formula & system & theory & remark & core-level Mo 3d5/2 binding energy (from the Fermi level, calibrated to one measured line) [eV] & core-level Mo 3d5/2 binding-energy shift (relative to the substrate's own line) [eV] & initial-state part of the Mo 3d5/2 shift (relative to the substrate's own line) [eV] & final-state (screening) part of the Mo 3d5/2 shift (relative to the substrate's own line) [eV] \\
\hline
Mo(110) with half a monolayer of O adsorbed at three-fold hollows in a (2×1) pattern & surface Mo atom (bonded to 2 O and 10 Mo, and to O of the adsorbate; 1.1 Å below the adsorbate-free surface's top heavy atom) beside reacted CF3COOH (split into C2F3O2 (on Mo) and H (on Mo)), coverage 0.89 per nm² & r2SCAN ΔSCF on r2SCAN+rVV10 geometries & its lab check passed, but had no case like this; other products may be lower & 228.35 & 0.46 & 0.57 & -0.11 \\